DFT results

- hexagonal TaRu3 (P63/mmc): HSEsol density of states within about 0.4 eV of the Fermi energy 0.782 states/eV per atom
- monoclinic BiIn3Te6 (P21/m), sheet, 1 layer thick: v2-sregTM electron affinity (EA) 4.3 eV
- tetragonal Sr2Si2S5O (I4/mmm): PBEsol formation energy from the elements -1.3 eV atom⁻¹
- monoclinic InGa3TeSe2S (Pm): HSE06+D3 enthalpy of mixing ΔH_mix from the P2/m end members Ga4TeSe2S and In4TeSe2S 19.99 meV per atom
- monoclinic HgZn5S3Se3 (Pm), neutral Hg-on-S antisite (next to 4 Zn), 24-site supercell, all Δμ = 0 relative to the elemental phases: LDA (remark: doubtful: it includes the strain energy of another functional's geometry) defect formation energy 3.7 eV
- orthorhombic GdYC4 (Cmmm): PBEsol calculated Eg 0.0 eV
- In2Te5(II) (C2/c), sheet, 1 layer: HSE12 calculated smallest valence-to-conduction band gap at the same k-point 2.158 eV
- TiNbC (R3m), (11-20) surface, 4.6 Å film: HSE06 work function φ 3.2 eV
- Hf6CN2 (P-31m), (11-20) surface, 11.1 Å film: HISS density of states within about 0.2 eV of the Fermi energy 0.557 states/eV per atom
- tetragonal Ni2CuIn(100) surface (I4/mmm), 5.8 Å thick film: MS1 work function φ 4.4 eV
- Ti4CuBi2 (I4/mcm): PBEsol density of states within about 0.4 eV of the Fermi energy 1.235 states/eV per atom
- monoclinic Sr4Cu3AgZn2 (Cm): BEEF-vdW volume 26 Å^3/atom
- trigonal Ga6NP5 (P3m1), neutral P vacancy (site 5 of 5), supercell size: 48 atoms: HSE06 (remark: doubtful) total spin magnetic moment of the cell 1 μ_B
- rhombohedral Hf3Zr3NbN8 (R-3m), neutral Zr vacancy, 30-site supercell, all Δμ = 0 relative to the elemental phases: HSE06 (remark: doubtful: it includes the strain energy of another functional's geometry) defect formation energy 3.3 eV
- SiBiTe3, neutral Si-on-Bi antisite in a sheet, supercell size: 30 atoms: HSE06+SOC (remark: doubtful) total spin magnetic moment of the cell 0.939 μ_B
- CuAu-I-type PtMn, vanadium-on-Pt substitution, 1 out of 16: HSE06 (remark: doubtful: it includes the strain energy of another functional's geometry) substitution energy E_sub 2.3 eV
- A15 Nb3Ge (Pm-3n), Fe-on-Ge substitution, 1 out of 8: SCAN+rVV10 density of states within about 0.4 eV of the Fermi energy 0.953 states/eV per atom
- monoclinic Cs2NaVO4(010) surface (P21/m), 6.1 Å thick film: HSE06 γ_surf 0.2 J m-2
- tetragonal Ca2Pt3NiSi4 (P-4m2), neutral Si vacancy (site 2 of 3), 30-site supercell, all Δμ = 0 relative to the elemental phases: MS0 (remark: doubtful: it includes the strain energy of another functional's geometry) defect formation energy 1.4 eV
- Pb8S6SeTe (P2/m), Bi substituting for Pb (site 3 of 4), 1 in 16: HSE06 calculated max. energy gap near EF 0.604 eV, calculated gap between the highest occupied and lowest unoccupied levels 0.000 eV
- monoclinic MgCdSSe (Cm), neutral Se-on-S antisite (next to 2 Cd and 2 Mg), supercell size: 36 atoms: r2SCAN calculated max. energy gap near EF 2.182 eV, calculated gap between the highest occupied and lowest unoccupied levels 2.182 eV
- Ag2HgSiS4 (I-42m), Ga substituting for Hg, 1 in 4: r2SCAN (remark: doubtful) total spin magnetic moment of the cell 0.185 μ_B, maximum atom-resolved spin moment 0.049 μ_B
- monoclinic Li4ScIn3Te8 (C2/m): r2SCAN calculated Eg 0.3 eV
- cubic Ca2HgSn(110) surface (Fm-3m), 10.7 Å thick film: PBEsol γ_surf 0.7 J m-2